| compound | space group | case | method | result |
|---|---|---|---|---|
| Lu$_2$S$_2$Te | Immm | - | r2SCAN | lattice parameter a 4.083 angstrom; b 5.264 angstrom; unit-cell edge length c 13.15 angstrom; calculated density 6.366 g/cm³; mean nearest-neighbor separation 2.735 angstrom; mean separation ⟨d⟩ between lutetium and its 6 closest neighbors 2.783 angstrom |
| TaNi$_8$ | I4/mmm | Au dopant on a Ni site (Au$_{Ni}$) (next to 11 Ni and 1 Ta), 1 in 24 | r2SCAN | lattice parameter a 7.615 angstrom; unit-cell edge length c 3.546 angstrom; ⟨d$_{NN}$⟩ (dopant site, 12-fold coordination) 2.573 angstrom; lattice volume change on a per-atom basis 2.428 % |
| Ca$_2$ScAg$_3$ | P4/mmm | - | r2SCAN | lattice parameter a 3.564 angstrom; unit-cell edge length c 10.92 angstrom |
| In3AsSSe2 | Pmn21 | - | r2SCAN | lattice parameter a 4.144 angstrom; b 16.66 angstrom; unit-cell edge length c 5.939 angstrom |